Simulation summary

SrPd$_3$Al$_2$ (space group P6/mmm, No. 191), (10$\bar{1}$1) surface plane, terminated by half a layer of Pd, with Al beneath by DFT (r2SCAN) => average surface stress (f$_{xx}$ + f$_{yy}$)/2 (positive in tension) 0.4 N/m